- HfPt2Se4Te2 (Cm): rev-vdW-DF2 density of states N(E) averaged over approximately E_F ± 0.2 eV 0.233 states/eV per atom